First-principles data

amorphous InGaZnO4 (cooled at 3 K/ps), O atom (bonded to 2 Ga and 2 Zn; to 1 In, 1 Ga and 1 Zn without the defect; 2.33 Å from the defect) at interstitial H (charge -1; as a hydroxyl; nearest metals Ga at 2.4 Å, In at 2.6 Å, Ga at 2.7 Å, Ga at 2.9 Å and Zn at 3.1 Å) | HSE06 on r²SCAN geometries (remark: such values missed their lab check; a learned potential made the glass; metals trap two of the electrons, and in HSE06 such forms are almost never as stable as charge +1; the sign means little, as η is near 1) | quadrupole coupling C_Q of ¹⁷O -2.03 MHz
gas-phase reaction Ta(NtBu)(NEt2)3 → Ta(NtBu)H(NEt2)2 + EtN=CHMe | transition-state theory on ωB97M-V//PBE0-D3(BJ) (remark: not checked against measurements) | log10 of the high-pressure rate constant in s⁻¹ (200 °C) -6.3 | log10 of the high-pressure rate constant in s⁻¹ (300 °C) -2.9 | log10 of the high-pressure rate constant in s⁻¹ (400 °C) -0.5
wurtzite ZnO, Ag_Zn, M_tot = 2 μ_B at q = +1, M_tot = 1 μ_B at q = 0 | HISS (remark: such barriers missed their lab check, and real ones can be far lower) | Marcus capture barrier (electron capture at charge +1) 2.00 eV | classical capture barrier from the configuration-coordinate curves (hole capture at charge 0) 0.01 eV | Marcus capture barrier (hole capture at charge 0) 0.01 eV
substrate-free ZrO2 film with a thickness of 3 cation layers, cut parallel to the (001) plane of the polar Pca21 crystal, polarization along the c axis, (1×2) surface cell, 1 O²⁻ added to the positive side and 1 removed from the negative side per 53 Å² | r²SCAN+rVV10 (remark: the same calculation in HSE06 missed its lab check; it may have no barrier to the lower form; only metastable; the k-mesh can miss a band edge) | ionisation energy (from the bulk band edge, polarization's positive face) 8.32 eV | ionisation energy (from the bulk band edge, polarization's negative face) 7.63 eV
(0001)-oriented hexagonal La2O3 with a hydroxylated surface carrying 10.0 OH sites per nm², surface O atom (bonded to H and 2 La, and to Hf of the adsorbate; level with the adsorbate-free surface's top heavy atom) beside the adsorbed product of the step O-H* + O-Hf(NEtMe)3* → (O)2Hf(NEtMe)2* + HNEtMe (earlier: Hf(NEtMe)4 binds at O-H and loses NEtMe as HNEtMe), coverage = 0.83/nm2 | r²SCAN ΔSCF on r²SCAN+rVV10 geometries (remark: its lab check passed, but had no case like this; one of several forms of this termination; the surface is metastable, as it has a lower form; the substrate's O line converged slowly; the product may have lower forms) | initial-state part of the O 1s shift (relative to the substrate's own line) 1.48 eV
gaseous NiCl2(AsH3) | ωB97M-V//PBE0-D3(BJ) | energy of the broken-symmetry singlet relative to the triplet 41.2 kJ/mol
CH4 adsorbed on bare monoclinic HfO2(-111), coverage 0.76 per nm², intact | HSE06-D3//r²SCAN+rVV10 | adsorption energy (negative if bound) -0.31 eV
the aqueous cleavage of the Si-N bond of SiF3-NHSiH3 (a cluster model of silicon nitride) by F⁻ with NH4⁺, 3 further explicit waters, etchant at 1 mol/L, its parts already together, associative path | ωB97M-V/SMD//B3LYP-D4 (remark: this method missed its lab check; in ωB97M-V/SMD it lies below a neighboring minimum, so is no barrier from that side) | Gibbs energy of the second transition state relative to the separated reactants (Si-O forms, 25 °C) 1.4 kJ/mol | Gibbs energy of the fourth transition state relative to the separated reactants (2 H transfers, 25 °C) -30.5 kJ/mol
Mo(110), with half a layer of O in threefold hollows (2×1), reaction Mo(CO)6 → Mo(CO)5* + CO*, 1.12 nm² cell, gas at 10 Pa | transition-state theory on rev-vdW-DF2//r²SCAN+rVV10 (remark: this method missed its lab check on sticking probabilities; no saddle was found) | log10 of the forward rate per site in s⁻¹, ignoring the reverse reaction (250 °C) 4.1
elementary step RuCl2(CO)2* → RuCl2(CO)* + CO* on Ru(0001) at an I precoverage of 4.9 nm⁻², 1.02 nm² of surface per periodic cell | harmonic transition-state theory on RPBE//rev-vdW-DF2 (remark: the barrier may be too low, as DFT didn't follow the whole path) | log10 of the forward rate constant in s⁻¹ (200 °C) 2.3 | log10 of the forward rate constant in s⁻¹ (300 °C) 4.1 | log10 of the forward rate constant in s⁻¹ (400 °C) 5.4 | log10 of the backward rate constant in s⁻¹ (300 °C, per site at unit coverages) -5.8
Gd-doped wurtzite GaN with Gd on 16.7% of cation sites, (0001)-oriented film at +1% epitaxial strain, biaxial, one Ga40Gd8N48 special quasirandom structure, uniform switching through the hexagonal layered (h-BN-type) phase | LDA (remark: the same calculation in r2SCAN+rVV10 missed its lab check; real films switch at far lower fields) | intrinsic coercive field from the path's steepest slope (forward) 34.6 MV/cm | intrinsic coercive field from the path's steepest slope (backward) 34.8 MV/cm
monolayer puckered SnSe (free-standing) containing C_Se | rev-vdW-DF2 (remark: one charge is never the lowest in HSE06 (negative U); its spin or shape changed in this method; such values missed their lab check) | transition level above valence band (0/-1) 0.46 eV | transition level below conduction band (0/-1) 0.55 eV | transition level relative to the vacuum level (0/-1) -4.07 eV
HCO surface species on tetragonal MoSi2(110) with Mo and Si in the outermost layer | optB88-vdW//rev-vdW-DF2 (remark: the same calculation in rev-vdW-DF2 missed its lab check) | formation energy (against CH4(g), H2O(g) and H2(g)) 0.61 eV
interstitial-type O defect in an electrode/dielectric/electrode stack of TiN(001) and amorphous ZrO2 with 5.2 more O per square nanometre, interface 1, 2.3 Å on the electrode side, density per area 8.6×10¹³ cm⁻² | GGA-PBEsol (remark: one site in one model; the defect moves or rebonds away from this site; includes a wider rearrangement of the stack; not checked against measurements) | formation energy at the electrode's Fermi level (against O2 molecules) -0.42 eV
a-InZnO (In:Zn = 2:1), O atom (bonded to 2 In and 2 Zn; 3.47 Å from the defect) at interstitial H (charge -1; as a hydroxyl; nearest metals Zn at 2.6 Å, In at 2.7 Å, In at 2.8 Å, Zn at 2.9 Å and In at 3.1 Å) | r²SCAN (remark: such values missed their lab check; a learned potential made the glass; it may ionize in a larger cell; metals trap two of the electrons, and in HSE06 such forms are almost never as stable as charge +1) | quadrupole coupling C_Q of ¹⁷O 3.17 MHz | field-gradient asymmetry η 0.15
OH-terminated amorphous SiO2 (4.1 OH nm⁻²), reaction [C2H2N3]* + HfCp(NMe2)3 → NMe2* + [C2H2N3]Hf(C5H5)(NMe2)2 (HfCp(NMe2)3 = (cyclopentadienyl)tris(dimethylamido)hafnium) at a full inhibitor layer of 1,2,4-triazole (bound by triazole + OH* → C2H2N3* + H2O; 3.4 per nm²), less one molecule per cell,, cell footprint 1.45 nm² | optB88-vdW//r²SCAN+rVV10 (remark: not checked against measurements; one patch of a glass that a learned potential made; the by-product is still bonded; the slab has a lower form) | reaction energy (from the separated reactants to an intermediate that still holds the by-product) -1.18 eV